We ran r2SCAN meta-GGA on a zinc dopant on a cobalt site (ZnCo) (next to 2 Co and 10 Cu) in Cu₅PtCo₂ (Cmmm, orthorhombic) (substitution level 1/8) (remark: doubtful) and found that its substitution energy E_sub is -0.9 eV.

When a silicon dopant on an arsenic site (SiAs) (site 3 of 5) in Ga₂In₄PAs₅ (Pmm2, orthorhombic) (substitution level 1/10) is calculated with PET-MAD-S 1.6+D3(BJ) (machine-learned potential), the substitution energy E_sub is 1.6 eV.

We ran mBEEF on a tungsten dopant on a titanium site (WTi) in MoTi₂Zr (P4/mmm, tetragonal) (substitution level 1/16) (remark: doubtful: it includes the strain energy of another functional's geometry) and found that its substitution energy E_sub is 0.0 eV.

We ran r2SCAN meta-GGA on O substituting for Si in C40 CrSi2 (P6222) (1 in 18) and found that its substitution energy E_sub is 1.6 eV.

When a lead dopant on an aluminum site (PbAl) (site 3 of 4) in Al₄Ni₃Co₂Ti (P4mm, tetragonal) (substitution level 1/16) is calculated with AM05 (remark: doubtful: it includes the strain energy of another functional's geometry), the substitution energy E_sub is 2.9 eV.

When a selenium dopant on a nitrogen site (SeN) (site 4 of 6) in MoSrN₃ (P1, triclinic) (substitution level 1/18) is calculated with r2SCAN+D3(BJ)-ATM, the substitution energy E_sub is 0.8 eV.

We ran r2SCAN+D3(BJ) on Sb substituting for Zr in 1T-ZrTe2 (P-3m1) (1 in 9) and found that its substitution energy E_sub is 3.3 eV.

We ran r2SCAN meta-GGA on an antimony dopant on a germanium site (SbGe) in ZnPdYGe₂ (I4̄m2, tetragonal) (substitution level 1/10) (remark: doubtful) and found that its substitution energy E_sub is 0.6 eV.

When a tin dopant on an aluminum site (SnAl) in Al₂GaCuRh₂Hf₃ (Cm, monoclinic) (substitution level 1/6) is calculated with PET-MAD-S 1.6 (machine-learned potential), the substitution energy E_sub is 0.5 eV.

When Mn substituting for Ir (4-fold site) in Ca2Ir3PtSi4 (C222) (1 in 9) is calculated with r2SCAN meta-GGA, the substitution energy E_sub is 1.2 eV.

We ran HSE06 hybrid DFT on Te substituting for Se (4-fold site) in Cr4TiSe8 (P-3m1) (1 in 16) and found that its substitution energy E_sub is 0.6 eV.

When a barium dopant on a strontium site (BaSr) (9-fold site) in orthorhombic SrGe₂ (substitution level 1/8) is calculated with r2SCAN+D3(BJ)-ATM+SOC, the substitution energy E_sub is 0.1 eV.

When a selenium dopant on a tellurium site (SeTe) in BiLa₂Te (R3̄m, rhombohedral) (substitution level 1/7) is calculated with BLYP (remark: doubtful: it includes the strain energy of another functional's geometry), the substitution energy E_sub is -0.6 eV.

When an arsenic dopant on a nitrogen site (AsN) in ordered Sc₁.₅In₀.₅N (P6₃/mmc, hexagonal) (substitution level 1/12) is calculated with r2SCAN+SOC, the substitution energy E_sub is 3.2 eV.

We ran r2SCAN meta-GGA on a cadmium dopant on a mercury site (CdHg) (site 5 of 5) in Zn₂Hg₅Se₂Te₅ (Cm, monoclinic) (substitution level 1/15) (remark: doubtful: it includes the strain energy of another functional's geometry) and found that its substitution energy E_sub is -0.7 eV.

When an antimony dopant on a tin site (SbSn) in SnPtLa (P31m, trigonal) (substitution level 1/9) is calculated with r2SCAN meta-GGA, the substitution energy E_sub is 0.2 eV.